Within r2SCAN with HSE06 band edges, zinc-site rhodium (RhZn) in B4 ZnO (defect formation energy minimized over growth conditions) is found to have a formation energy with Fermi level at valence band top (charge +3) of -0.66 eV and a formation energy with Fermi level at valence band top (charge +2) of -0.35 eV.

CuVO4 [Imma] was studied in GW (G₀W₀@r2SCAN), where its calculated least direct gap equals 1.68 eV, its calculated band gap with spin-orbit coupling equals 1.28 eV and its calculated least direct gap with spin-orbit coupling equals 1.68 eV.

Within r2SCAN with HSE06 band edges, a native nitrogen interstitial (N(i)) in phenacite-type Ge3N4 (remark: further charges may be stable) is found to have a transition level below conduction band (0/-1) of 1.45 eV.

Within DFT (r2SCAN), SrAu2P4 [Fddd] is found to have a quadrupole coupling size (Au) of 1003 MHz and a highest NQR line (Au) of 502 MHz.

Mn2Ni3P [R-3m] was studied in r2SCAN + spin-orbit coupling, where its orbital moments (spins along c, Mn) equals 0.011 μB and its orbital moments (spins along a, Mn) equals 0.011 μB.

The neutral strontium vacancy (VSr) in SrBiS2F [P4/nmm] (under strontium-rich conditions) was studied in r2SCAN+rVV10 (remark: ends as another defect, in which one Bi atom has moved into the empty site), where its defect formation energy equals 6.92 eV.

Ca3Mn4Si4 [I-43m] was studied in r2SCAN + spin-orbit coupling, where its orbital moments (spins along b, Mn) equals 0.007 μB, its orbital moments (spins along b, Si) equals -0.003 μB, its orbital moments (spins along a, Mn) equals 0.013 μB and its orbital moments (spins along a, Si) equals 0.000 μB.

Within DFT (r2SCAN), NbNi4Pt [F-43m] is found to have a Curie temperature of 61 K and a magnon bandwidth of 350 meV.

HgZnSe2 [P-4m2] was studied in r2SCAN+rVV10, where its rms displacement at 298 K (Hg, c) equals 0.164 Å, its rms displacement at 298 K (Hg, perpendicular to c) equals 0.184 Å, its rms displacement at 298 K (Zn, c) equals 0.131 Å, its rms displacement at 298 K (Zn, perpendicular to c) equals 0.134 Å, its rms displacement at 298 K (Se, c) equals 0.119 Å and its rms displacement at 298 K (Se, perpendicular to c) equals 0.126 Å.

Fe2Si [P-62m] was studied in r2SCAN + spin-orbit coupling, where its magnetic anisotropy constant equals -0.32 MJ/m³ and its magnetic anisotropy energy equals -0.035 meV per magnetic atom.

BaNi3Cu2 [P6/mmm] was studied in DFT (r2SCAN), where its spin wave stiffness equals 380 meV Å² and its exchange stiffness equals 1.0 pJ/m.

Within DFT (r2SCAN), SrSi7P10 [P1] is found to have a rms displacement at 298 K (Sr, a) of 0.173 Å, a rms displacement at 298 K (Sr, b) of 0.157 Å, a rms displacement at 298 K (Sr, c) of 0.183 Å, a rms displacement at 298 K (Si, a) of 0.082 Å, a rms displacement at 298 K (Si, b) of 0.083 Å and a rms displacement at 298 K (Si, c) of 0.083 Å.

Within DFT (r2SCAN), Mg2In8Al [P4/mmm] is found to have an energy above hull of 52 meV/atom.

Within r2SCAN+rVV10, the 193Ir Mössbauer spectrum of BaSr3Ir [Cmc21] is found to have an isomer shift against Ir metal (Ir) of 2.96 mm/s, a quadrupole splitting (Ir) of 1.88 mm/s, a field gradient Vzz (Ir) of 12.1 ×10²¹ V/m² and a field gradient's asymmetry (Ir) of 0.20.

KTl2TbBr6 [R3] was studied in hybrid DFT (HSE06) (remark: 4f levels left out), where its calculated band gap with spin-orbit coupling equals 4.46 eV and its calculated least direct gap with spin-orbit coupling equals 4.55 eV.

beta-Ti3Au [Pm-3n] was studied in r2SCAN0, where its energy of formation equals -0.34 eV/atom.

CaIrSi2 [Cmcm] was studied in DFT (r2SCAN), where its quadrupole coupling size (Ir) equals 301 MHz and its highest NQR line (Ir) equals 170 MHz.

Niobium-site titanium (TiNb) in CsNbB2O6 [Pmn21] (defect formation energy minimized over growth conditions) was studied in r2SCAN with HSE06 band edges, where its formation energy with Fermi level at valence band top (charge +2) equals -0.48 eV, its formation energy with Fermi level at valence band top (charge +1) equals 0.31 eV, its formation energy with Fermi level at valence band top (charge 0) equals 1.76 eV and its formation energy with Fermi level at valence band top (charge -1) equals 3.24 eV.

Within hybrid DFT (HSE06), Li2CeCoH8 [P-3m1] is found to have a calculated least direct gap of 2.81 eV.

KHgCoCl5 [C2/c] was studied in r2SCAN+U+rVV10, where its quadrupole coupling size (Hg) equals 208 MHz and its highest NQR line (Hg) equals 105 MHz.

Within DFT (r2SCAN), La3Mg2Ag [P4/mmm] is found to have a Curie temperature of 23 K, a mean field temperature of 32 K, a Curie Weiss temperature of 5.4 K and a magnon bandwidth of 167 meV.

BAsO3 [P21/c] was studied in r2SCAN+rVV10, where its rms displacement at 298 K (O, a) equals 0.113 Å, its rms displacement at 298 K (O, b) equals 0.117 Å and its rms displacement at 298 K (O, c) equals 0.111 Å.

Within DFT (r2SCAN), Sc2CoAu [P4/mmm] is found to have a field gradient Vzz (Au) of -21.4 ×10²¹ V/m², a field gradient's asymmetry (Au) of 0.00, a quadrupole coupling size (Au) of 283 MHz and a highest NQR line (Au) of 141 MHz.

Within r2SCAN+rVV10, Cs3NpPu2Se6 [C2/m] is found to have a net moment of 1.17 μB/atom.